vdW-DF-cx gives RuIr2NbO8 (Cmm2, no. 35) (-1.6% axial strain in the [001] direction) a mean density of states in a window of roughly ±0.4 eV centred on EF of 0.448 states/eV per atom and a largest on-site spin moment of 0.001 μ_B.
vdW-DF predicts that HgPbS2 (P-6m2, no. 187) (remark: doubtful: it includes the strain energy of another functional's geometry) has a formation energy per atom of -0.29 eV atom⁻¹.